{"formula": "free-standing (001) slab of polar orthorhombic (Pca21) ZrO₂ with 2 cation layers", "case": "c-axis polarization, 27 Å² cell, 2 H₂O added to each surface, 1 H⁺ relocated from the positively poled to the negatively poled surface", "xc": "one-shot HSE06 on r2SCAN+rVV10 orbitals and geometries", "remark": "not checked against measurements; sensitive to the arrangement of H; the k-mesh can miss a band edge", "ionization energy I at the face with positive polarization charge [eV]": 6.90, "ionization energy (IE) at the face with negative polarization charge [eV]": 6.54, "electron affinity (positive polarization face) [eV]": 1.21, "electron affinity of the negative polar surface [eV]": 0.85, "calculated band gap (counting any surface states) [eV]": 5.7}